Calculated properties

r²SCAN+SOC predicts that the (010) surface of RuBiAs (P2₁/c) (12.9-Å-thick slab) (remark: doubtful: it includes the strain energy of another functional's geometry) has a surface energy of 0.89 J/m².

r²SCAN+D3(BJ)-ATM predicts that the (100) surface of MgZnO₂ (P4̄m2) (14.6-Å-thick slab) has a surface energy of 1.47 J/m².

PBEsol gives the (100) surface of Li₂SrAsH (Cmcm) (4.2-Å-thick slab) a surface energy of 0.72 J/m².

HSE12s predicts that the (010) surface of K₃Na₂I₅ (Immm) (10.3-Å-thick slab) (remark: doubtful: it includes the strain energy of another functional's geometry) has a surface energy of 0.08 J/m².

PBEsol predicts that the (100) surface of ZrPd₂Zn₂ (P4/mbm) (11.0-Å-thick slab) has a surface energy of 1.81 J/m².

r2SCAN predicts that the (110) surface of MgPtAgGa (F-43m) (11.1 Å film) has a surface energy of 0.91 J/m².

optB88-vdW gives the (010) surface of Ba₄Sr₃Ca₂ (C2/m) (13.3-Å-thick slab) (remark: doubtful: it includes the strain energy of another functional's geometry) a surface energy of 0.40 J/m².

HSE06 gives the (010) surface of Ba₂IrPdIn₄ (Amm2) (9.0-Å-thick slab) (remark: doubtful: it includes the strain energy of another functional's geometry) a surface energy of 0.83 J/m².